- ordered ScIn$_{0.5}$Ga$_{0.5}$Se$_{3}$ (space group P-3m1, trigonal): MACE-MPA-0+D3(BJ) (machine-learned potential) frequency of the lowest Γ-point optical mode (negative values denote imaginary frequencies) -29.15 1/cm
- GeSe, sheet, +2.25% biaxial strain in its plane: PBE frequency of the lowest Γ-point optical mode (negative values denote imaginary frequencies) 13.85 1/cm
- rutile FeF2 (space group P42/mnm): SevenNet-0 (machine-learned potential) frequency of the lowest Γ-point optical mode (negative values denote imaginary frequencies) 79.42 1/cm
- R8 Si (space group R-3), +1% biaxial strain in the (0001) plane, other dimensions held: PBEsol frequency of the lowest Γ-point optical mode (negative values denote imaginary frequencies) 125.3 1/cm
- In3 Te4 (space group Fd-3m, cubic): PBE frequency of the lowest Γ-point optical mode (negative values denote imaginary frequencies) 21.99 1/cm
- Al2 Ga3 N6 Sc1 (space group Cm, monoclinic): PET-OMAD-S (machine-learned potential) frequency of the lowest Γ-point optical mode (negative values denote imaginary frequencies) 133.7 1/cm
- ordered InP$_{0.5}$As$_{0.5}$ (space group P-4m2, tetragonal): revPBE+D3(BJ) frequency of the lowest Γ-point optical mode (negative values denote imaginary frequencies) 49.81 1/cm
- CdSnO3 (space group R32), +3% biaxial strain in the (0001) plane: PBEsol frequency of the lowest Γ-point optical mode (negative values denote imaginary frequencies) 71.99 1/cm